Simulation summary

- Cr2TaWN4 [P3m1]: v2-sregTM D(E) averaged from about 0.4 eV below to about 0.4 eV above EF 0.528 states/eV per atom
- LaAgIn5 [P4/mmm]: SevenNet-0 (machine-learned potential) single-crystal elastic constant C44 14.60 GPa, isotropic Poisson ratio (VRH) 0.375, longitudinal sound velocity vl (polycrystalline) 2.885 km/s, transverse wave speed cT in a polycrystalline solid 1.291 km/s, θD^el 145.7 K